Formula	Space group	Theory	Volume [Å³/atom]
CuFeO3	R-3	HSEsol	9.4
TaNiH3	Cmcm	r²SCAN	7.1